formula; case; method; remark; ¹¹⁵In quadrupolar coupling constant C_Q [MHz]
underdense amorphous InGaZnO4 of density 4.75 g/cm³; "In atom (bonded to 6 O; 3.88 Å from the defect) at an O vacancy (charge +2; the missing O was bonded to 3 In; nearest metals In at 2.2 Å, In at 2.3 Å, In at 2.6 Å, Ga at 3.3 Å and Zn at 3.7 Å)"; LAK on r2SCAN geometries; "such values missed their lab check, which had only other elements; a learned potential made the glass; includes a lasting rearrangement of the glass"; -225